DFT results

r2SCAN gives the (100) surface plane of Sc2Mn2Ga2C (space group C2/m, #12) (4.3 Å thick film) a mean nearest-neighbor separation of 2.255 Å, an extent of the slab's atomic coordinates along the surface normal of 3.747 Å and a minimum interatomic distance of 2.001 Å.

PBEsol gives the (100) surface plane of Sr2Ca2Bi2S (space group I4/mmm, #139) (5.2 Å thick film) an E_vac − E_CBM of 2.34 eV.

PBEsol gives the (10-10) surface plane of CdSnS2 (space group P63mc, #186) (14.1 Å thick film) (remark: doubtful: the cells may differ in a second way, such as a distortion that only some of them made, so their differences needn't come from the stated change) an E_surf of 0.14 J/m².

r2SCAN predicts that Ca2Cu3 (space group P-3m1) has a lattice parameter a of 4.112 Å, a c-axis length of 8.086 Å, a density of 3.797 g/cm^3, a mean nearest-neighbor separation of 2.578 Å and a minimum interatomic distance of 2.419 Å.

r2SCAN predicts that HfTi3Ga2Si4 (space group Cm, #8) has a density of 6.169 g/cm^3, a mean nearest-neighbor separation of 2.496 Å, a lattice parameter a of 8.268 Å, a b lattice parameter of 5.631 Å, a c-axis length of 7.428 Å and a β (conventional cell) of 116.7 deg.

PBEsol predicts that Hg substituting for Al (8-fold site) in NbRh2Al3 (space group P4/mmm) (1 in 12) has a ΔE_sub of 2.86 eV.

LAK predicts that PdPtOCl2 (space group C2/c, #15) has a calculated band gap of 1.15 eV.

r2SCAN predicts that SrLaCo2O5 (space group P4/mmm, #123) has a net magnetic moment μ of 0.65 μB per atom.